DFT results

[PET-OMat-S (machine-learned potential)] ScPd14Zn intermetallic in P4/mmm, neutral palladium vacancy (site 5 of 5), 32-atom supercell, elemental reference states: formation energy = 1.25 eV